HSE06 gives WSi2As2P2 [R3m] a calculated band gap of 0.76 eV.